Computed values

* freestanding HfO₂ membrane with (010) faces and 6 cation layers, derived from the monoclinic P21/c polymorph, with 2 NH3 taken up on each face per 26 Å² cell: r2SCAN+rVV10 (remark: not checked against measurements) mean cation–anion bond length in cation layer 1 (numbered from the surface, average of the two faces) 2.139 Å, mean cation–anion bond length in cation layer 2 (numbered from the surface, average of the two faces) 2.127 Å, mean cation–anion bond length in cation layer 3 (numbered from the surface, average of the two faces) 2.127 Å
* freestanding (001)-oriented antipolar Pbca ZrO₂ thin film with a thickness of 4 cation layers, indexed on a 10.1 × 5.3 × 5.1 Å cell, bare: r2SCAN+rVV10 (remark: not checked against measurements; it may have no barrier to the lower form; only metastable) mean cation–anion bond length in cation layer 1 (numbered from the surface, average of the two faces) 2.065 Å, mean cation–anion bond length in cation layer 2 (numbered from the surface, average of the two faces) 2.148 Å